Simulation summary

| crystal | space group | system | functional | result |
|---|---|---|---|---|
| K3InBr4 | No. 139 | neutral In monovacancy (V_In), 32-atom simulation cell | r2SCAN+D3(BJ)-ATM | calculated widest gap near the Fermi level 1.945 eV; calculated gap between filled and empty levels 0.365 eV |
| Pb2SnS2Se | No. 164 | - | HSE06 hybrid DFT | volume 26.8 Å³/atom |